DFT results

Task: estimate the r2SCAN result for YNiSb2 in P4/nmm.
Answer: bulk modulus 80 GPa